Calculated properties

bare Au(111), ordered monolayer of the sulfonic acid C8H18O3S (R-SO3H → RSO3* + ½ H2, R = octyl), 3.92 molecules per nm², 2 per cell by rev-vdW-DF2 (remark: this kind of calculation missed its lab check; such tilts were far too large; without the herringbone reconstruction) → mean θ_tilt (tail axis to surface normal) 44 °